Calculated properties

We ran r²SCAN on HgMo6S8 in R-3, No. 148 and found that its intensity reflection coefficient at 450 nm is 45 %, its intensity reflection coefficient at 550 nm is 41 %, its intensity reflection coefficient at 633 nm is 46 % and its intensity reflection coefficient at 650 nm is 46 %. When the 119Sn Mössbauer spectrum of C2ScSn2Zr3 in P3m1, No. 156 is calculated with r²SCAN, the ⟨δ⟩ relative to CaSnO3 or SnO2 is 2.12 mm/s. When CaNi3Sr in P3m1, No. 156 is calculated with r2SCAN+rVV10, the unscreened plasma frequency is 3.30 eV, the root mean square (RMS) electron velocity on the Fermi surface is 3.88 ×10⁵ m/s, the electrical resistivity times electron MFP is 19.5 ×10⁻¹⁶ Ω m², the smallest principal plasma frequency is 2.69 eV, the Drude plasma energy (maximum over directions) is 3.56 eV and the ρ × λ (best axis) is 16.0 ×10⁻¹⁶ Ω m². When Cu2ZnSnSe2S2 in Fmm2 is calculated with r²SCAN, the effective mass of holes in the a direction is 0.26 mₑ, the effective hole mass along the crystallographic c axis is 0.94 mₑ and the hole effective mass along b is 2.3 mₑ. We ran r²SCAN on Ir2TiZn in P4/mmm, No. 123 and found that its E_form is -0.76 eV/atom. We ran r²SCAN on RuV2 in I4/mmm, No. 139 and found that its single-crystal elastic constant C11 is 436 GPa, its single-crystal elastic constant C12 is 176 GPa, its single-crystal elastic constant C13 is 151 GPa, its single-crystal elastic constant C33 is 447 GPa, its single-crystal elastic constant C44 is 104 GPa and its single-crystal elastic constant C66 is 88.8 GPa. We ran r²SCAN on Ag2GdZn3 in P6/mmm, No. 191 and found that its ε′(633 nm) is -9.9 and its imaginary part of the dielectric function at 633 nm is 11. We ran HSE06 on AgBaF6Sc in P-31c, No. 163 and found that its theoretical band gap Eg is 5.23 eV. We ran r²SCAN on AcB12Sr in Fm-3m, No. 225 and found that its intensity reflection coefficient at 450 nm is 27 %, its intensity reflection coefficient at 550 nm is 19 %, its intensity reflection coefficient at 633 nm is 11 % and its intensity reflection coefficient at 650 nm is 10 %. We ran r²SCAN on PtCu5Au6 in Immm and found that its mean Pt Bader volume is 17.4 Å^3, its mean Cu Bader volume is 10.9 Å^3 and its mean Au Bader volume is 17.7 Å^3. We ran HSE06 on CaPt2O4 in P42/mmc and found that its largest sphere-integrated Pt moment magnitude is 0.14 μ_B and its largest sphere-integrated O moment magnitude is 0.11 μ_B. When AgNi(SO4)2 in C2/m is calculated with r2SCAN+U, the magnetization M is 0.00 μ_B/atom. We ran r²SCAN on RhPdCuGa in F-43m and found that its imaginary part of the dielectric constant due to interband transitions at 3 eV is 11 and its imaginary part of the dielectric constant due to interband transitions at 5 eV is 5.3. When Ba2ZnUTe5 in Cmc21 is calculated with r2SCAN+rVV10, the mean Ba Bader volume is 28.4 Å^3, the mean Zn Bader volume is 16.9 Å^3, the mean U Bader volume is 22.8 Å^3 and the mean Te Bader volume is 44.1 Å^3. When La2SeS2 in P-3m1 is calculated with r2SCAN+rVV10, the lanthanum electric field gradient (Vzz) is 6.08 ×10²¹ V/m², the quadrupole asymmetry parameter for lanthanum is 0.00, the magnitude of the La quadrupole coupling constant is 30.3 MHz, the highest nuclear quadrupole resonance frequency of lanthanum is 6.49 MHz, the selenium electric field gradient (Vzz) is -3.50 ×10²¹ V/m² and the quadrupole asymmetry parameter for selenium is 0.00. When BaCd2AsP in P3m1 is calculated with r2SCAN+rVV10, the density-of-states mass of conduction electrons is 0.43 mₑ, the effective density of states in the conduction band at 300 K is 7.2e+18 cm^-3, the energy offset of the second conduction band from the first is 0.14 eV, the mh* is 0.38 mₑ, the hole DOS effective mass is 0.75 mₑ and the effective DOS Nv (T = 300 K) is 1.6e+19 cm^-3. We ran r²SCAN on Al9Ni2Y in I4_1/amd, No. 141 and found that its elastic shear modulus is 40.9 GPa, its Young's modulus (Y) is 109 GPa, its Poisson's coefficient ν is 0.33, its theoretical density is 3.96 g/cm³, its B is 107 GPa and its universal elastic anisotropy (AU) is 0.41. When Si2Ti2W in P4/mbm, No. 127 is calculated with r²SCAN, the 3d-projected local density of states at the Fermi level per eV per titanium atom is 0.44, the 5d-projected local density of states at the Fermi level per eV per tungsten atom is 0.44 and the 3p-projected local density of states at the Fermi level per eV per silicon atom is 0.070. When BaIn2PdSn in I4mm, No. 107 is calculated with r²SCAN, the bulk elastic modulus is 57 GPa. We ran r2SCAN+rVV10 on Rb3TeF in Pm-3m and found that its energy separation ΔE to the next valence band is 0.00 eV. We ran r²SCAN on Mo11V in Immm, No. 71 and found that its unscreened plasma frequency is 6.83 eV, its root mean square (RMS) electron velocity on the Fermi surface is 7.33 ×10⁵ m/s, its electrical resistivity times electron MFP is 8.44 ×10⁻¹⁶ Ω m², its smallest principal plasma frequency is 6.59 eV, its Drude plasma energy (maximum over directions) is 6.99 eV and its ρ × λ (best axis) is 8.12 ×10⁻¹⁶ Ω m². When Fe2Pd7Pt2 in P-1 is calculated with HSE06, the theoretical band gap Eg is 0.00 eV. We ran r2SCAN+rVV10 on Cs2I6NaNb in Fm-3m, No. 225 and found that its theoretical min. direct gap is 0.58 eV and its theoretical band gap including spin-orbit coupling is 0.43 eV. When GdI6K3 in C2, No. 5 is calculated with r2SCAN+rVV10, the absolute local spin moment on Gd including SOC is 6.98 μ_B and the spin contribution to the total magnetic moment with SOC is 6.98 μB per formula unit. When O12P3Sb2 in R-3, No. 148 is calculated with HSE06, the theoretical min. direct gap is 3.11 eV and the theoretical band gap including spin-orbit coupling is 1.22 eV. When Fe5NiPt6 in Cmmm, No. 65 is calculated with r²SCAN, the volume per atom is 13.8 A^3/atom. We ran r2SCAN+rVV10 on CuInSrTe3 in P2_1/m, No. 11 and found that its dE_g/dP is -7.5 meV/GPa, its theoretical band gap volume deformation potential is 0.29 eV, its theoretical aV (lowest direct gap) is 0.18 eV and its B is 39.2 GPa. We ran r2SCAN+U on Na4NpO5 in I4/m, No. 87 and found that its E_above_hull is 0.0 meV/atom and its theoretical density is 5.28 g/cm³. When I6K2Re in P2_1/c, No. 14 is calculated with r2SCAN+rVV10 shifted to the HSE06 gap, the refractive index along the b axis at 589 nm is 2.51, the n(589 nm) at 17° from the a axis is 2.51 and the n (λ = 589 nm, E at 17° to c) is 2.54. When Ba2Ge4Rh5 in Fmmm, No. 69 is calculated with r²SCAN, the unscreened plasma frequency is 3.06 eV, the root mean square (RMS) electron velocity on the Fermi surface is 3.70 ×10⁵ m/s, the electrical resistivity times electron MFP is 21.3 ×10⁻¹⁶ Ω m², the smallest principal plasma frequency is 1.89 eV, the Drude plasma energy (maximum over directions) is 4.46 eV and the ρ × λ (best axis) is 11.0 ×10⁻¹⁶ Ω m². We ran r2SCAN+rVV10 on Sb2Se in P21/m and found that its Sb 5s orbital occupancy per atom is 1.8, its mean energy of the filled antimony 5s states measured from the Fermi level is -9.27 eV, its Sb 5p orbital occupancy per atom is 3.0, its mean energy of the filled antimony 5p states measured from the Fermi level is -3.63 eV, its Se 4p orbital occupancy per atom is 4.4 and its mean energy of the filled selenium 4p states measured from the Fermi level is -3.17 eV. When Cu4NiSc5 in P4/mmm, No. 123 is calculated with r²SCAN, the volume per atom is 16.7 A^3/atom.